First-principles data

With hybrid DFT (HSE06), we obtain for SrMg₂PtIn(100) surface (space group I4mm) (10.9 Å slab) (remark: doubtful: it includes the strain energy of another functional's geometry) a surface formation energy of 0.78 J/m^2.